{"formula": "Nb4AuSiC2", "sg": "P-6m2", "xc": "PBEsol+DMFT", "largest paramagnetic-state d-shell local moment at long times [Bohr magnetons]": 0.068, "largest instantaneous d-shell moment m_inst [Bohr magnetons]": 1.692, "quasiparticle mass enhancement 1/Z": 1.065}
{"formula": "La2AlNiO6", "sg": "C2/m", "xc": "PBEsol+DMFT", "largest paramagnetic-state d-shell local moment at long times [Bohr magnetons]": 0.964, "largest instantaneous d-shell moment m_inst [Bohr magnetons]": 1.326}
{"formula": "Co2Ni3Cu", "sg": "P4/mmm", "xc": "PBEsol+DMFT", "largest paramagnetic-state d-shell local moment at long times [Bohr magnetons]": 1.107, "largest instantaneous d-shell moment m_inst [Bohr magnetons]": 1.692, "quasiparticle mass enhancement 1/Z": 2.572}
{"formula": "Sc2TiGeN", "sg": "P4/mmm", "xc": "PBEsol+DMFT", "largest paramagnetic-state d-shell local moment at long times [Bohr magnetons]": 0.480, "largest instantaneous d-shell moment m_inst [Bohr magnetons]": 1.628, "quasiparticle mass enhancement 1/Z": 1.373}
{"formula": "NiAg4Sn", "sg": "C2/m", "xc": "PBEsol+DMFT", "largest paramagnetic-state d-shell local moment at long times [Bohr magnetons]": 0.160, "largest instantaneous d-shell moment m_inst [Bohr magnetons]": 0.950, "quasiparticle mass enhancement 1/Z": 1.375}
{"formula": "TiVS2Te2", "sg": "P-6m2", "xc": "PBEsol+DMFT", "largest paramagnetic-state d-shell local moment at long times [Bohr magnetons]": 0.753, "largest instantaneous d-shell moment m_inst [Bohr magnetons]": 2.005, "quasiparticle mass enhancement 1/Z": 1.593}
{"formula": "Pd4S", "sg": "P-421c", "xc": "PBEsol+DMFT", "largest paramagnetic-state d-shell local moment at long times [Bohr magnetons]": 0.033, "largest instantaneous d-shell moment m_inst [Bohr magnetons]": 0.713, "quasiparticle mass enhancement 1/Z": 1.091}
{"formula": "VFe3", "sg": "Pm-3m", "case": "+0.5% [111] uniaxial strain", "xc": "PBEsol+DMFT", "largest paramagnetic-state d-shell local moment at long times [Bohr magnetons]": 0.930, "largest instantaneous d-shell moment m_inst [Bohr magnetons]": 2.025, "quasiparticle mass enhancement 1/Z": 2.299}
{"formula": "Ba2CuSe3", "sg": "Immm", "xc": "PBEsol+DMFT", "largest paramagnetic-state d-shell local moment at long times [Bohr magnetons]": 0.012, "largest instantaneous d-shell moment m_inst [Bohr magnetons]": 0.324, "quasiparticle mass enhancement 1/Z": 1.001}
{"formula": "CaCoRuGe2", "sg": "I-4m2", "xc": "PBEsol+DMFT", "largest paramagnetic-state d-shell local moment at long times [Bohr magnetons]": 0.162, "largest instantaneous d-shell moment m_inst [Bohr magnetons]": 1.428, "quasiparticle mass enhancement 1/Z": 1.237}
{"formula": "SrRhGa", "sg": "P4/nmm", "case": "+0.75% equibiaxial strain in (001)", "xc": "PBEsol+DMFT", "largest paramagnetic-state d-shell local moment at long times [Bohr magnetons]": 0.011, "largest instantaneous d-shell moment m_inst [Bohr magnetons]": 1.114, "quasiparticle mass enhancement 1/Z": 1.030}
{"formula": "Ta5Mo", "sg": "Cmmm", "xc": "PBEsol+DMFT", "largest paramagnetic-state d-shell local moment at long times [Bohr magnetons]": 0.045, "largest instantaneous d-shell moment m_inst [Bohr magnetons]": 1.720, "quasiparticle mass enhancement 1/Z": 1.011}
{"formula": "MAX-phase niobium germanium carbide", "xc": "PBEsol+DMFT", "largest paramagnetic-state d-shell local moment at long times [Bohr magnetons]": 0.059, "largest instantaneous d-shell moment m_inst [Bohr magnetons]": 1.691, "quasiparticle mass enhancement 1/Z": 1.059}
{"formula": "Hf2TiSe3Te3", "sg": "P3m1", "case": "external pressure of 1 GPa", "xc": "PBEsol+DMFT", "largest paramagnetic-state d-shell local moment at long times [Bohr magnetons]": 0.104, "largest instantaneous d-shell moment m_inst [Bohr magnetons]": 1.531, "quasiparticle mass enhancement 1/Z": 1.088}
{"formula": "Fe6Co3SiGe2", "sg": "C2/m", "xc": "PBEsol+DMFT", "largest paramagnetic-state d-shell local moment at long times [Bohr magnetons]": 1.881, "largest instantaneous d-shell moment m_inst [Bohr magnetons]": 2.362}
{"formula": "Ba2VO4", "sg": "I4/mmm", "case": "+2% biaxial strain in the (100) plane", "xc": "PBEsol+DMFT", "largest paramagnetic-state d-shell local moment at long times [Bohr magnetons]": 0.959, "largest instantaneous d-shell moment m_inst [Bohr magnetons]": 1.560}
{"formula": "VPd2Ag", "sg": "Fmmm", "xc": "PBEsol+DMFT", "largest paramagnetic-state d-shell local moment at long times [Bohr magnetons]": 1.997, "largest instantaneous d-shell moment m_inst [Bohr magnetons]": 2.626, "quasiparticle mass enhancement 1/Z": 3.183}
{"formula": "ScCo2BSi", "sg": "Fmm2", "xc": "PBEsol+DMFT", "largest paramagnetic-state d-shell local moment at long times [Bohr magnetons]": 0.064, "largest instantaneous d-shell moment m_inst [Bohr magnetons]": 1.387, "quasiparticle mass enhancement 1/Z": 1.176}
{"formula": "TlVTe3", "sg": "C2221", "xc": "PBEsol+DMFT", "largest paramagnetic-state d-shell local moment at long times [Bohr magnetons]": 0.313, "largest instantaneous d-shell moment m_inst [Bohr magnetons]": 1.974}
{"formula": "BaMnWO6", "sg": "P312", "case": "-2% [11-20] uniaxial strain", "xc": "PBEsol+DMFT", "largest paramagnetic-state d-shell local moment at long times [Bohr magnetons]": 2.938, "largest instantaneous d-shell moment m_inst [Bohr magnetons]": 3.142}
{"formula": "vacancy-ordered double perovskite Cs2RuBr6", "xc": "PBEsol+DMFT", "largest paramagnetic-state d-shell local moment at long times [Bohr magnetons]": 1.773, "largest instantaneous d-shell moment m_inst [Bohr magnetons]": 2.161}
{"formula": "Hf2NbRh6Zn3", "sg": "Immm", "case": "-2.25% uniaxial strain along [010]", "xc": "PBEsol+DMFT", "largest paramagnetic-state d-shell local moment at long times [Bohr magnetons]": 0.063, "largest instantaneous d-shell moment m_inst [Bohr magnetons]": 1.680, "quasiparticle mass enhancement 1/Z": 1.088}
{"formula": "TaVSn2", "sg": "I4mm", "xc": "PBEsol+DMFT", "largest paramagnetic-state d-shell local moment at long times [Bohr magnetons]": 0.418, "largest instantaneous d-shell moment m_inst [Bohr magnetons]": 1.886, "quasiparticle mass enhancement 1/Z": 1.248}
{"formula": "Mn4Al3Si", "sg": "P4/mmm", "xc": "PBEsol+DMFT", "largest paramagnetic-state d-shell local moment at long times [Bohr magnetons]": 2.046, "largest instantaneous d-shell moment m_inst [Bohr magnetons]": 2.614}